A Fe atom occupying a Ni lattice site (Fe<sub>Ni</sub>) in Al<sub>3</sub>Cu<sub>2</sub>Ni in P2/m (on 1 of 4 sublattice sites) was studied in DFT (PBE), where its lattice constant a equals 5.114 Å, its lattice constant b equals 4.167 Å, its lattice constant c equals 7.219 Å, its mean distance from the doped site to its 8 nearest neighbours equals 2.522 Å and its change in volume per atom equals -0.195 %. Within DFT (PBEsol), BiSb<sub>3</sub>Te<sub>6</sub>(010) surface in Cm (8.5 Å thick) is found to have an electron affinity of 4.3 eV. Within DFT (PBEsol), fluorite calcium fluoride(311) surface (9.7 Å thick) is found to have an ionization energy of 7.4 eV. When CaF2 (Fm-3m) is measured, the ionisation energy is 11.96 eV (printed as work function, Fermi energy plus half the gap). cupric oxide(101) surface in P4<sub>2</sub>/mmc (5.0 Å thick) was studied in rev-vdW-DF2 (remark: doubtful: it includes the strain energy of another functional's geometry), where its surface energy equals 0.7 J/m2. Within r2SCAN meta-GGA, ordered Sc<sub>0.8</sub>Al<sub>0.2</sub>N(010) surface in Immm (8.9 Å thick) is found to have a surface energy of 1.2 J/m2. wurtzite zinc sulfide(10-10) surface (13.1 Å thick) was studied in SCAN, where its ionization energy equals 6.2 eV. In the lab, ZnS (phase not stated) shows an ionisation energy of 7.5 eV (photothreshold). Neutral Al on the In site (Al<sub>In</sub>) in Al<sub>2</sub>GaInO<sub>6</sub> in R3 (40-site supercell, all Δμ = 0 relative to the elemental phases) was studied in DFT (PBE) (remark: doubtful: it includes the strain energy of another functional's geometry), where its formation energy equals -3.6 eV. Within PBE+rVV10L, a (100)-cut slab of Fe<sub>4</sub>Ni (film thickness ~12 Å, {211}-oriented with respect to the parent cubic axes, Ru in place of the outermost Fe) is found to have a work function of 4.8 eV.